Crystal & Space group & Method & Result \\
\hline
orthorhombic PrPtSn & Pnma, orthorhombic & r2SCAN meta-GGA & principal component of the electric field gradient at the platinum site 9.09 ×10²¹ V/m²; asymmetry parameter η of the Pt EFG tensor 0.67 \\
Mg2AgAu2 & C2/m & r2SCAN meta-GGA & principal component of the electric field gradient at the gold site 3.56 ×10²¹ V/m²; asymmetry parameter η of the Au EFG tensor 0.75; magnitude of the Au quadrupole coupling constant 47.0 MHz; frequency of the uppermost Au NQR line 25.6 MHz \\
hexagonal SmAuPb & P6$_{3}$/mmc, hexagonal & r2SCAN meta-GGA & principal component of the electric field gradient at the gold site 17.2 ×10²¹ V/m²; asymmetry parameter η of the Au EFG tensor 0.00; magnitude of the Au quadrupole coupling constant 228 MHz; frequency of the uppermost Au NQR line 114 MHz \\
Ir2Ge5 & C2/c & r2SCAN meta-GGA & principal component of the electric field gradient at the iridium site 18.5 ×10²¹ V/m²; asymmetry parameter η of the Ir EFG tensor 0.60; magnitude of the Ir quadrupole coupling constant 365 MHz; frequency of the uppermost Ir NQR line 193 MHz \\
monoclinic PtCu$_{2}$Sn$_{8}$ & C2/m, monoclinic & r2SCAN meta-GGA & principal component of the electric field gradient at the platinum site 3.48 ×10²¹ V/m²; asymmetry parameter η of the Pt EFG tensor 0.35; asymmetry parameter η of the Cu EFG tensor 0.19 \\
tetragonal Cs$_{2}$CuHgBr$_{6}$ & I4/mmm, tetragonal & r2SCAN+U+rVV10 & principal component of the electric field gradient at the mercury site -39.4 ×10²¹ V/m²; asymmetry parameter η of the Hg EFG tensor 0.00; magnitude of the Hg quadrupole coupling constant 368 MHz; frequency of the uppermost Hg NQR line 184 MHz \\
Fe5Pt & P4/mmm & r2SCAN meta-GGA & principal component of the electric field gradient at the platinum site -3.05 ×10²¹ V/m²; asymmetry parameter η of the Pt EFG tensor 0.00 \\
rhombohedral Zr$_{2}$MnOs$_{3}$ & R-3m, rhombohedral & r2SCAN meta-GGA & principal component of the electric field gradient at the osmium site -22.8 ×10²¹ V/m²; asymmetry parameter η of the Os EFG tensor 0.53; magnitude of the Os quadrupole coupling constant 474 MHz; frequency of the uppermost Os NQR line 248 MHz \\
tetragonal TiFe$_{2}$Pt & P4/mmm, tetragonal & r2SCAN meta-GGA & principal component of the electric field gradient at the platinum site -8.27 ×10²¹ V/m²; asymmetry parameter η of the Pt EFG tensor 0.00 \\
Ba2Pt2Sb & C2/c & r2SCAN+rVV10 & principal component of the electric field gradient at the platinum site 37.6 ×10²¹ V/m²; asymmetry parameter η of the Pt EFG tensor 0.48 \\
triclinic Pb$_{2}$HgCrO$_{6}$ & P-1, triclinic & r2SCAN+rVV10 & principal component of the electric field gradient at the mercury site -65.7 ×10²¹ V/m²; asymmetry parameter η of the Hg EFG tensor 0.12; magnitude of the Hg quadrupole coupling constant 615 MHz; frequency of the uppermost Hg NQR line 308 MHz \\
HgFe2Cl6 & P21/c & r2SCAN+U+rVV10 & principal component of the electric field gradient at the mercury site -53.6 ×10²¹ V/m²; asymmetry parameter η of the Hg EFG tensor 0.35; magnitude of the Hg quadrupole coupling constant 502 MHz; frequency of the uppermost Hg NQR line 256 MHz \\
rhombohedral Ni$_{3}$Au$_{2}$Al$_{2}$ & R-3m, rhombohedral & r2SCAN meta-GGA & principal component of the electric field gradient at the gold site -10.9 ×10²¹ V/m²; asymmetry parameter η of the Au EFG tensor 0.00; magnitude of the Au quadrupole coupling constant 144 MHz; frequency of the uppermost Au NQR line 72.0 MHz \\
orthorhombic La$_{3}$IrPd$_{2}$ & Cmmm, orthorhombic & r2SCAN meta-GGA & principal component of the electric field gradient at the iridium site 2.50 ×10²¹ V/m²; asymmetry parameter η of the Ir EFG tensor 0.69; magnitude of the Ir quadrupole coupling constant 49.4 MHz; frequency of the uppermost Ir NQR line 26.6 MHz \\
monoclinic K$_{3}$IrBr$_{6}$ & P2$_{1}$/c, monoclinic & r2SCAN+rVV10 & principal component of the electric field gradient at the iridium site 1.76 ×10²¹ V/m²; asymmetry parameter η of the Ir EFG tensor 0.20; magnitude of the Ir quadrupole coupling constant 34.7 MHz; frequency of the uppermost Ir NQR line 17.5 MHz \\
rhombohedral Mg$_{4}$Rh$_{3}$Au & R-3m, rhombohedral & r2SCAN meta-GGA & principal component of the electric field gradient at the gold site 3.23 ×10²¹ V/m²; asymmetry parameter η of the Au EFG tensor 0.00; magnitude of the Au quadrupole coupling constant 42.7 MHz; frequency of the uppermost Au NQR line 21.3 MHz \\
orthorhombic TaFeNiPt & Pmmm, orthorhombic & r2SCAN meta-GGA & principal component of the electric field gradient at the platinum site -8.52 ×10²¹ V/m²; asymmetry parameter η of the Pt EFG tensor 0.20 \\
hexagonal CoIr$_{3}$ & P6$_{3}$/mmc, hexagonal & r2SCAN meta-GGA & principal component of the electric field gradient at the iridium site 1.61 ×10²¹ V/m²; asymmetry parameter η of the Ir EFG tensor 0.45 \\
orthorhombic HfZrIr & Pnma, orthorhombic & r2SCAN meta-GGA & principal component of the electric field gradient at the iridium site 18.3 ×10²¹ V/m²; asymmetry parameter η of the Ir EFG tensor 0.05; magnitude of the Ir quadrupole coupling constant 362 MHz; frequency of the uppermost Ir NQR line 181 MHz \\
trigonal RaFeOsO$_{6}$ & P312, trigonal & r2SCAN+U & principal component of the electric field gradient at the radium site -0.099 ×10²¹ V/m²; principal component of the electric field gradient at the osmium site -50.8 ×10²¹ V/m²; asymmetry parameter η of the Os EFG tensor 0.00 \\
orthorhombic Pt$_{2}$ZrGa & Cmcm, orthorhombic & r2SCAN meta-GGA & principal component of the electric field gradient at the platinum site 18.7 ×10²¹ V/m²; asymmetry parameter η of the Pt EFG tensor 0.75 \\
trigonal CaAgAu$_{2}$Zn$_{2}$ & P-3m1, trigonal & r2SCAN meta-GGA & principal component of the electric field gradient at the gold site 18.4 ×10²¹ V/m²; asymmetry parameter η of the Au EFG tensor 0.00; magnitude of the Au quadrupole coupling constant 243 MHz; frequency of the uppermost Au NQR line 122 MHz \\
tetragonal Rh$_{2}$PtSb & P4/mmm, tetragonal & r2SCAN meta-GGA & principal component of the electric field gradient at the platinum site -20.8 ×10²¹ V/m²; asymmetry parameter η of the Pt EFG tensor 0.00 \\
PbHgO & P4/nmm & r2SCAN+rVV10 & principal component of the electric field gradient at the mercury site 1.60 ×10²¹ V/m²; asymmetry parameter η of the Hg EFG tensor 0.00; magnitude of the Hg quadrupole coupling constant 14.9 MHz; frequency of the uppermost Hg NQR line 7.47 MHz \\